Simulation summary

Au2CuIn (Pmmm) was studied in GGA-PBEsol, where its softest optical mode frequency at q = 0 (negative if unstable) equals 43.85 cm-1.
rhombohedral Y2PbTiO6 (R32, no. 155) was studied in MACE-MPA-0+D3(BJ) (machine-learned potential), where its softest optical mode frequency at q = 0 (negative if unstable) equals -306.2 cm-1.
Within PET-MAD-S 1.6 (machine-learned potential), NiSi (Pmmn) (-2.4% biaxial strain in the (100) plane) is found to have a softest optical mode frequency at q = 0 (negative if unstable) of 189.2 cm-1.
cubic MgZnAl4O8 (F-43m, no. 216) was studied in GGA-PBEsol, where its softest optical mode frequency at q = 0 (negative if unstable) equals 202.5 cm-1, its one-third of the trace of the high-frequency dielectric tensor equals 3.272, its n_avg (long-wavelength limit, mean over directions) equals 1.809 and its Δn (n_e − n_o) equals 0.000.
Within PET-OMAD-S (machine-learned potential), orthorhombic PbPt3S4 (Pmmm, no. 47) is found to have a softest optical mode frequency at q = 0 (negative if unstable) of -45.61 cm-1.
Within PET-OMat-S+D3(BJ) (machine-learned potential), InSc5GaN7 (Cm) is found to have a softest optical mode frequency at q = 0 (negative if unstable) of 100.3 cm-1.
Within DFT-LDA, NaTaSe3 (R3c) is found to have a softest optical mode frequency at q = 0 (negative if unstable) of 37.32 cm-1.
Within GGA-PBEsol, trigonal MgGeN2 (P3m1, no. 156) is found to have a softest optical mode frequency at q = 0 (negative if unstable) of 152.9 cm-1.
Within DFT-LDA, cubic InF3 (Pm-3m, no. 221) (-3% biaxial strain parallel to (110)) (remark: doubtful) is found to have a softest optical mode frequency at q = 0 (negative if unstable) of 63.64 cm-1.
Within GGA-PBEsol, tetragonal Li2PdH4 (I4/mmm, no. 139) is found to have a softest optical mode frequency at q = 0 (negative if unstable) of 230.9 cm-1, a one-third of the trace of the high-frequency dielectric tensor of 5.164 and a n_avg (long-wavelength limit, mean over directions) of 2.272.
Zn5S3Te2 (R3m) was studied in DFT-LDA, where its softest optical mode frequency at q = 0 (negative if unstable) equals 33.79 cm-1.
Within DFT-LDA, rhombohedral TlInS3 (R3m, no. 160) is found to have a softest optical mode frequency at q = 0 (negative if unstable) of -62.23 cm-1.
trigonal GaAlAsSb (P3m1, no. 156) (1.5 GPa) was studied in GGA-PBEsol, where its softest optical mode frequency at q = 0 (negative if unstable) equals 43.53 cm-1.
Within Stillinger-Weber (force field), Cd4Zn3SeTe6 (R3m) is found to have a softest optical mode frequency at q = 0 (negative if unstable) of 21.83 cm-1.
Within GGA-PBE, tetragonal BaN2 (I4/mmm, no. 139) is found to have a softest optical mode frequency at q = 0 (negative if unstable) of 204.5 cm-1.
Within PET-OMAD-S (machine-learned potential), hexagonal VMoN2 (P-6m2, no. 187) (fixed TiMoN2 cell) is found to have a softest optical mode frequency at q = 0 (negative if unstable) of 215.6 cm-1.
half-Heusler TiNiSn (biaxially strained by +2.25% in the (001) plane, cell otherwise fixed) was studied in SevenNet-0+D3(BJ) (machine-learned potential), where its softest optical mode frequency at q = 0 (negative if unstable) equals 171.9 cm-1.
Within PET-OMat-S+D3(BJ) (machine-learned potential), trigonal In3GaSe2S2 (P3m1, no. 156) (biaxially strained by -3% in the (0001) plane, cell otherwise fixed) is found to have a softest optical mode frequency at q = 0 (negative if unstable) of 21.26 cm-1.
Within GGA-PBEsol, BeNi (Pm-3m) (+0.8% biaxial strain in the (001) plane) is found to have a softest optical mode frequency at q = 0 (negative if unstable) of 494.1 cm-1.
Within MACE-MPA-0+D3(BJ) (machine-learned potential), trigonal Be2HgZn3S6 (P3m1, no. 156) is found to have a softest optical mode frequency at q = 0 (negative if unstable) of 20.48 cm-1.
cubic EuH2 (Fm-3m, no. 225) was studied in GGA-PBEsol, where its softest optical mode frequency at q = 0 (negative if unstable) equals 780.6 cm-1.
Within GGA-PBEsol, 4H-SiC is found to have a softest optical mode frequency at q = 0 (negative if unstable) of 188.0 cm-1.
Within PET-OMat-S (machine-learned potential), orthorhombic Rb2Ge2Cl3I3 (Pmmm, no. 47) is found to have a softest optical mode frequency at q = 0 (negative if unstable) of -167.7 cm-1.
tetragonal FeAg (P4/mmm, no. 123) (fixed FePt cell) was studied in GGA-PBE, where its softest optical mode frequency at q = 0 (negative if unstable) equals 178.1 cm-1.